First-principles data

| Crystal | Symmetry | System | Method | Remark | Result |
|---|---|---|---|---|---|
| monoclinic HfO2 | - | V(Hf)-Nb(Hf) | PBE0 | the host may rearrange around Nb_Hf–v_Hf(+1); Nb_Hf–v_Hf can rearrange into a lower defect; the host may rearrange around v_Hf(0) | pair binding energy (energy cost of separating the pair) for Nb(Hf)^{+} + V(Hf)^{0} → (Nb(Hf)–V(Hf))^{+} 0.36 eV |
| low quartz (SiO2) | - | F(i)-C(O) | DFT (r2SCAN) | C_O–F_i(+3) can rearrange into a lower defect; C_O–F_i(+3) may not be converged; C_O–F_i can rearrange into a lower defect; the host may rearrange around C_O–F_i(+3); F_i(+1) can rearrange into a lower defect; F_i can rearrange into a lower defect | pair binding energy (energy cost of separating the pair) for C(O)^{2+} + F(i)^{+} → (C(O)–F(i))^{3+} 4.30 eV |
| monoclinic ZrO2 | P21/c | Ga on Zr's site next to Sc on Zr's site | PBE0 | the host may rearrange around Ga_Zr–Sc_Zr(0) | pair binding energy (energy cost of separating the pair) for Ga(Zr)^{0} + Sc(Zr)^{0} → (Ga(Zr)–Sc(Zr))^{0} 1.59 eV |
| θ-Al2O3 | C2/m | V(O)-Ga(Al) | hybrid DFT (HSE06) | - | pair binding energy (energy cost of separating the pair) for Ga(Al)^{0} + V(O)^{0} → (Ga(Al)–V(O))^{0} 1.28 eV; pair binding energy (energy cost of separating the pair) for Ga(Al)^{0} + V(O)^{-} → (Ga(Al)–V(O))^{-} 1.47 eV; pair binding energy (energy cost of separating the pair) for Ga(Al)^{0} + V(O)^{-} + e⁻ → (Ga(Al)–V(O))^{2-} 1.64 eV |